When an ultrathin sheet of TlI (+0.5% biaxial strain in its plane) is calculated with r²SCAN, the effective mass of electrons is 0.27 m_e.